DFT results

At the r2SCAN + Kubo-Greenwood on PBEsol geometries level, randomly distributed Ta_Mo substitutional defects in Mo [Im-3m, #229] (N_defects/N_sites = 12.0/100, static ions, directional average) (remark: the extrapolation to zero broadening is over 20% unsure; spin-orbit coupling, which is left out, would probably raise it) shows a ρ_res of 4.4 μΩ cm and a ratio of residual resistivity ρ0 to defect content of 0.37 μΩ cm per % of sites.

At the PBEsol + Kubo-Greenwood level, randomly distributed Hf_Cu substitutional defects in Cu [Fm-3m, #225] (N_defects/N_sites = 2.9/100, static ions, directional average) shows a ρ_res of 25.7 μΩ cm and a ratio of residual resistivity ρ0 to defect content of 8.9 μΩ cm per % of sites.

At the r2SCAN + Kubo-Greenwood on PBEsol geometries level, randomly distributed Ni vacancies in AlNi3 [Pm-3m, #221] (2.9 defects per 100 total sites or 4% of Ni sites, initial moments parallel, no phonons, isotropic average, spin-up and spin-down conductivities summed) (remark: the extrapolation to zero broadening is over 20% unsure; spin mixing could raise it; spin-orbit coupling, which is left out, would probably raise it; any ferromagnetism of this host is weak, and may not be real; this functional tends to overestimate metals' moments) shows a ρ_res of 22.3 μΩ cm and a ratio of residual resistivity ρ0 to defect content of 7.7 μΩ cm per % of sites.

According to LDA + Kubo-Greenwood on PBEsol geometries, randomly distributed Zr_Al substitutional defects in Al3Zr4 [P6/mmm, #191] (Al-site fraction 14%, overall site fraction 6.2/100, no phonons, direction-averaged) has a ρ_res of 110 μΩ cm and a ratio of residual resistivity ρ0 to defect content of 18 μΩ cm per % of sites.

According to PBEsol + Kubo-Greenwood, randomly distributed Nb_Al substitutional defects in AlRu [Pm-3m, #221] (Al-site fraction 24%, overall site fraction 11.8/100, no phonons, direction-averaged) has a ρ_res of 66.8 μΩ cm and a ratio of residual resistivity ρ0 to defect content of 5.7 μΩ cm per % of sites.

At the LDA + Kubo-Greenwood on PBEsol geometries level, randomly placed Nb atoms on W sites in W [Im-3m] (25.0 per 100 lattice sites, atoms at rest, averaged over directions) (remark: spin-orbit coupling, which is left out, would probably raise it) shows a ρ_res of 5.1 μΩ cm and a ratio of residual resistivity ρ0 to defect content of 0.20 μΩ cm per % of sites.

At the LDA + Kubo-Greenwood on PBEsol geometries level, randomly distributed Al vacancies in Al3Ni [Pnma, #62] (Al-site fraction 8%, overall site fraction 6.2/100, no phonons, direction-averaged) (remark: the lattice partly rebuilt itself on relaxing; a cell changed shape, which a film might not allow; not fully relaxed) shows a ρ_res of 40.5 μΩ cm and a ratio of residual resistivity ρ0 to defect content of 6.5 μΩ cm per % of sites.

According to r2SCAN + Kubo-Greenwood on PBEsol geometries, randomly distributed Co_Al substitutional defects in AlCo [Pm-3m, #221] (2.8 defects per 100 total sites or 6% of Al sites, initial moments parallel, no phonons, isotropic average, spin-up and spin-down conductivities summed) (remark: spin mixing could raise it; this functional tends to overestimate metals' moments) has a ρ_res of 79.7 μΩ cm and a ratio of residual resistivity ρ0 to defect content of 28 μΩ cm per % of sites.

At the LDA + Kubo-Greenwood on PBEsol geometries level, randomly placed Sb atoms on Ir sites in Ir [Fm-3m] (2.9 per 100 lattice sites, atoms at rest, averaged over directions) shows a ρ_res of 13.2 μΩ cm and a ratio of residual resistivity ρ0 to defect content of 4.6 μΩ cm per % of sites.

At the r2SCAN + Kubo-Greenwood on PBEsol geometries level, randomly placed Ti atoms on Rh sites in Rh [Fm-3m] (2.9 per 100 lattice sites, atoms at rest, averaged over directions) shows a ρ_res of 8.0 μΩ cm and a ratio of residual resistivity ρ0 to defect content of 2.8 μΩ cm per % of sites.

According to PBEsol + Kubo-Greenwood, randomly distributed Nb_Ni substitutional defects in NiSi [Pnma, #62] (Ni-site fraction 24%, overall site fraction 12.0/100, no phonons, direction-averaged) (remark: the lattice partly rebuilt itself on relaxing; a cell changed shape, which a film might not allow; not fully relaxed) has a ρ_res of 206 μΩ cm and a ratio of residual resistivity ρ0 to defect content of 17 μΩ cm per % of sites.

At the PBEsol + Kubo-Greenwood level, randomly distributed S_Al substitutional defects in Al [Fm-3m, #225] (N_defects/N_sites = 2.9/100, static ions, directional average) (remark: many defects may have changed form on relaxing) shows a ρ_res of 11.0 μΩ cm and a ratio of residual resistivity ρ0 to defect content of 3.8 μΩ cm per % of sites.